Calculations on In substituting for Ge (site 2 of 2) in Sn2Ge4Te7 in R-3m (1 in 16) with MACE-MPA-0 (machine-learned potential) (remark: doubtful: it includes the strain energy of another functional's geometry) yield a ΔE_sub of -0.40 eV.